Formula & Case & Theory & Remark & Activation energy from the adsorbed state [eV] & ΔE$_{TS}$ (vs. separated reactants) [eV] & ΔE‡_rev (adsorbed products → TS) [eV] \\
\hline
α-cristobalite SiO$_{2}$(101) at a hydroxyl coverage of 4.9 nm⁻² (one OH per silanol Si) & reaction Si-O-H* + LaCp3 → Si-O-La(C5H5)2* + CpH (next cycle's ligand exchange; following O-H* + SiCl4 → O-SiCl3* + HCl and then O-SiCl3* + H2O → O-SiCl2(OH)* + HCl and then O-SiCl2(OH)* + H2O → O-SiCl(OH)2* + HCl and then O-SiCl(OH)2* + H2O → O-Si(OH)3* + HCl; the grafted Si is bonded to one O of the surface), 1.63 nm² supercell & HSE06-D3(BJ)//r2SCAN+rVV10 with a ωB97M-V cluster correction & r2SCAN+rVV10 missed its lab check on barriers & 0.87 & -0.66 & 0.57 \\